Calculated properties

We ran PET-OMat-S (machine-learned potential) on Zr2Hf5N2 (C2/m) and found that its lowest ω_opt(Γ) (< 0 if imaginary) is 78.57 cm^-1. We ran PBEsol on CoMoNbTi (Imm2) and found that its lowest ω_opt(Γ) (< 0 if imaginary) is 139.6 cm^-1.